DFT results

Calculations on LaMoO3 (Pnma) (couplings: orders-hse06, transition: Néel, kelvin: 300) with HSE06 fit to orders, Monte Carlo (remark: classical, and 660 K with the quantum factor) yield a Néel temperature from HSE06 energy mapping of 395 K.

Experimentally, NiO (Fm-3m) has a Néel temperature of 523 K (bulk). With HSE06 fit to orders, Monte Carlo, we obtain for NiO (Fm-3m) (transition: Néel) a Néel temperature from HSE06 energy mapping of 317 K.